DFT-PBE run on AgCuAl2(100) surface [#44], t_film = 5.8 Å finished: electron work function = 4.1 eV
DFT (LDA) run on 1T-platinum diselenide, two-dimensional structure, 5-layer-thick film finished: electron work function = 5.0 eV